Simulation summary

## unsupported (011) nanosheet comprising 8 cationic layers of orthorhombic Pbcn-HfO₂, hkl in the 4.9 × 5.7 × 5.2 Å cell setting, 2 H₂O/38 Å² adsorbed on each face
r2SCAN+rVV10 results
remark: not checked against measurements; sensitive to the arrangement of H
⟨d(OH–cation)⟩ for OH shared by 2 cations (lower-vacuum-level surface): 2.11 angstrom
average Bader charge of OH bonded to 2 cations on the surface with the lower vacuum level: -0.68 e

## a free-standing (111) film of 6 cation layers cut from polar orthorhombic (Pca21) ZrO2, polar axis c, with 1 × (OH⁻ added on the positive face and H⁺ added on the negative face) per 46 Å² cell
r2SCAN+rVV10 results
remark: not checked against measurements
d_avg(OH–cation) for 2-fold coordination at the positive polar surface: 2.27 angstrom
mean net charge from Bader analysis of OH with 2 cation neighbours on the polarisation's positive face: -0.70 e